{"formula": "initially bare bixbyite In2O3(111), after replacing 6.8 O per nm² by 2 F each", "case": "1.78 nm² cell", "xc": "r2SCAN+rVV10", "remark": "a rebuilt layer, which a real surface needn't reach; from a provisional projection", "mean ICOHP of the intact back bonds to O before the modification (surface In bonded to 3 F of the added atoms) [eV]": -3.42, "mean ICOHP of the intact back bonds to O after the modification (surface In bonded to 3 F of the added atoms) [eV]": -3.61}
{"formula": "the aqueous reaction H2O + Al(OH)2(OAlF(OH)(H2O))(H2O) → AlF(OH)2(H2O) + Al(OH)3(H2O)", "case": "undissociated molecules at 1 mol/L in pure water, no explicit solvent", "xc": "r2SCAN-D4/SMD//B3LYP-D4", "remark": "checked against only a few measurements", "Gibbs energy of reaction at 25 °C [kJ/mol]": 43.5}
{"formula": "gaseous Nb(NEt2)2", "case": "name: bis(diethylamido)niobium", "xc": "r2SCAN-D4//ωB97X-D3(BJ)", "remark": "not checked against measurements", "vertical ionization energy [eV]": 5.77, "adiabatic ionization energy (the cation is rearranged) [eV]": 5.42, "vertical electron affinity [eV]": 0.04, "adiabatic electron affinity [eV]": 0.10, "anion vertical detachment energy [eV]": 0.08}
{"formula": "cubic Cu", "sg": "No. 225", "case": "free-standing (100) slab, 1.07 nm thick,, 6 atomic layers, with 7.8 F atoms/nm² adsorbed in an ordered layer on the top face", "xc": "RPBE on rescaled r2SCAN geometries", "remark": "this method missed its lab check on elements' work functions", "work function (mean of the top and bottom faces) [eV]": 5.41}
{"formula": "pseudomorphic Ir on Fe(100)", "xc": "r2SCAN+rVV10", "biaxial misfit strain (positive if stretched) (against its own fcc (100)) [%]": 5.3}
{"formula": "isolated neutral Be–Cu diatomic system", "case": "lowest electronic state found, classical scattering by the repulsive part of the potential, by centre-of-mass energy", "xc": "scalar-relativistic LDA", "remark": "not checked against measurements", "momentum-transfer cross section (at 100 eV) [Å²]": 1.67, "momentum-transfer cross section (at 300 eV) [Å²]": 0.909, "momentum-transfer cross section (at 1000 eV) [Å²]": 0.383, "momentum-transfer cross section (at 3000 eV) [Å²]": 0.153}
{"formula": "Si substituting for Al at the 180° domain wall on (21-30) in wurtzite AlN", "case": "an IDB* with a kink every 2½ cells, whose step moves those kinks, at +4% biaxial strain across the polar axis, charge +1, one defect per 83 Å² of wall", "xc": "LDA on r2SCAN+rVV10 geometries", "remark": "not checked against measurements", "barrier for the same area of wall without the defect [eV]": 0.598}
{"formula": "clean tungsten (110) surface", "case": "reaction [C2H3O2]* + Mo(cht)(CO)3 → [C2H3O2]Mo(cht)(CO)2* + CO (Mo(cht)(CO)3 = tricarbonyl(cycloheptatriene)molybdenum) at a full inhibitor layer of acetic acid (bound by AcOH → C2H3O2* + ½ H2; 7.4 per nm²), 1.48 nm² cell, gas at 10 Pa", "xc": "transition-state theory on r2SCAN+rVV10", "remark": "not checked against measurements; an unconfirmed saddle; with estimated vibrations", "log10 of the net rate per site in s⁻¹, ignoring competing reactions (150 °C)": -16.1, "log10 of the net rate per site in s⁻¹, ignoring competing reactions (250 °C)": -14.0, "log10 of the net rate per site in s⁻¹, ignoring competing reactions (350 °C)": -12.4}